Simulation summary

LDA gives SnAs (space group P63/mmc) an electronic density of states near the Fermi level (within about 0.2 eV) of 0.272 states/eV per atom.